First-principles data

CsCl-type NiAl, shear strain of +4.5% between the [110] and [001] directions by MEAM (force field) => energy relative to the unstrained cell 9.317 meV/atom, shear stress 5.616 GPa
ZnSiN2 (space group P3m1), +3.6% biaxial strain in the (0001) plane, other dimensions held by PBEsol => energy relative to the unstrained cell 34.36 meV/atom, mean in-plane stress, positive in tension 13.75 GPa
MgCdZn2S4 (space group P3m1), +1% biaxial strain in the (0001) plane, other dimensions held by PBEsol => energy relative to the unstrained cell 1.627 meV/atom, mean in-plane stress, positive in tension 1.429 GPa
Cd₅ZnS₆ (space group #146), -3% biaxial strain parallel to (0001), zero out-of-plane strain by PBEsol (remark: doubtful) => energy relative to the unstrained cell 21.59 meV/atom
Ga2Al3P3As2 (space group R3m), +1.5% uniaxial strain along [0001] by MACE-MPA-0 (machine-learned potential) => energy relative to the unstrained cell 2.028 meV/atom, uniaxial stress, positive in tension 1.992 GPa
TiSiN2O (space group P21), +4.5% biaxial strain in the (001) plane, other dimensions held by r²SCAN (remark: doubtful) => energy relative to the unstrained cell 50.22 meV/atom
MgCl2 (space group P42/mnm), -1% biaxial strain in the (001) plane by MACE-MPA-0 (machine-learned potential) => energy relative to the unstrained cell 0.772 meV/atom, mean in-plane stress, positive in tension -0.562 GPa
Sn2GeSiO8 (space group Cmmm), -1.5% biaxial strain in the (010) plane, other dimensions held by rigid-ion Morse (force field) => energy relative to the unstrained cell 10.78 meV/atom, mean in-plane stress, positive in tension -11.55 GPa
ScCu₄In₃O₈ (space group #12), (001) plane strained biaxially by -0.8% by PBE => energy relative to the unstrained cell 1.429 meV/atom, mean in-plane stress, positive in tension -1.766 GPa
h-BN, (0001) plane strained biaxially by +1% by LDA => energy relative to the unstrained cell 5.869 meV/atom, mean in-plane stress, positive in tension 10.93 GPa
K₂Sn₂Se₅ (space group #15), +2% biaxial strain parallel to (010), zero out-of-plane strain by PET-OMat-S (machine-learned potential) => energy relative to the unstrained cell 4.152 meV/atom, mean in-plane stress, positive in tension 0.992 GPa
CdSnSi₂O₇ (space group #5), (001) plane strained biaxially by +1.5% by MACE-MPA-0 (machine-learned potential) => energy relative to the unstrained cell 3.397 meV/atom, mean in-plane stress, positive in tension 2.925 GPa
Hf2SnSiO8 (space group P-1), +1% biaxial strain in the (010) plane by PBEsol => energy relative to the unstrained cell 2.378 meV/atom, mean in-plane stress, positive in tension 3.681 GPa
Pb₂SnTiO₆ (space group #99), -4.5% biaxial strain parallel to (001), zero out-of-plane strain by PBEsol => energy relative to the unstrained cell 68.92 meV/atom, mean in-plane stress, positive in tension -20.64 GPa
NbWS₄, isolated sheet, -2% in-plane uniaxial strain perpendicular to the shortest lattice vector by PET-OMAD-S (machine-learned potential) => energy relative to the unstrained cell 3.614 meV/atom, uniaxial stress, positive in tension -1.945 N/m
Pb2Sn2S2TeSe (space group Pmm2), +3% biaxial strain in the (001) plane, other dimensions held by PET-MAD-S 1.6 (machine-learned potential) => energy relative to the unstrained cell 14.46 meV/atom, mean in-plane stress, positive in tension 2.407 GPa
InGaO3 (space group Cm), -1% uniaxial strain along [010] by HSEsol (remark: doubtful: it includes the strain energy of another functional's geometry) => energy relative to the unstrained cell -0.859 meV/atom
B1 LiCl, (001) plane strained biaxially by +1% by PBE => energy relative to the unstrained cell 0.610 meV/atom, mean in-plane stress, positive in tension 0.559 GPa
hexagonal BaTiO₃, under uniaxial strain of -2% in the [0001] direction by rigid-ion Morse (force field) => energy relative to the unstrained cell 4.811 meV/atom, uniaxial stress, positive in tension -5.805 GPa
PbRu₃O₈ (space group #65), -1.5% biaxial strain parallel to (001), zero out-of-plane strain by SevenNet-0 (machine-learned potential) => energy relative to the unstrained cell 6.189 meV/atom, mean in-plane stress, positive in tension -5.777 GPa
HfTi3N4 (space group Cmmm), +2% biaxial strain in the (001) plane, other dimensions held by GFN1-xTB (tight binding) => energy relative to the unstrained cell 12.49 meV/atom, mean in-plane stress, positive in tension 9.172 GPa
KCaCO₃F (space group #187), (0001) plane strained biaxially by -3.6% by PBEsol => energy relative to the unstrained cell 17.87 meV/atom, mean in-plane stress, positive in tension -5.750 GPa
Ba2HfS4 (space group I4/mmm), +1.5% biaxial strain in the (100) plane by PBE => energy relative to the unstrained cell 4.905 meV/atom, mean in-plane stress, positive in tension 1.821 GPa
fluorite CaF₂, (001) plane strained biaxially by +1% by PBEsol => energy relative to the unstrained cell 1.076 meV/atom, mean in-plane stress, positive in tension 1.811 GPa
Au₃CuSn₄ (space group #12), (001) plane strained biaxially by -2% by SevenNet-0 (machine-learned potential) => energy relative to the unstrained cell 2.555 meV/atom, mean in-plane stress, positive in tension -0.904 GPa
Ge2SbAlS5, sheet, -1.6% biaxial strain in its plane by SevenNet-l3i5 (machine-learned potential) => energy relative to the unstrained cell 1.242 meV/atom, mean in-plane stress, positive in tension -0.643 N/m
WMoSSe₃ (space group #156), (0001) plane strained biaxially by +1% by PBE+D3(BJ) => energy relative to the unstrained cell 2.714 meV/atom, mean in-plane stress, positive in tension 2.340 GPa
TaNbCN (space group #123), (100) plane strained biaxially by -1.2% by PET-MAD-S 1.6 (machine-learned potential) => energy relative to the unstrained cell 3.872 meV/atom, mean in-plane stress, positive in tension -4.937 GPa
SiGe15 (space group P3m1), -1% biaxial strain in the (0001) plane by Tersoff (force field) => energy relative to the unstrained cell 2.673 meV/atom, mean in-plane stress, positive in tension -1.933 GPa
hexagonal Gd₂O₃, (0001) plane strained biaxially by -0.5% by rigid-ion Morse (force field) => energy relative to the unstrained cell 0.436 meV/atom, mean in-plane stress, positive in tension -0.952 GPa
B20 RuSi, (001) plane strained biaxially by -2.25% by PBEsol => energy relative to the unstrained cell 13.91 meV/atom, mean in-plane stress, positive in tension -7.828 GPa
GeSSe, isolated sheet, both in-plane lattice constants changed by +4% by PBEsol (remark: doubtful: it includes the strain energy of another functional's geometry) => energy relative to the unstrained cell 57.28 meV/atom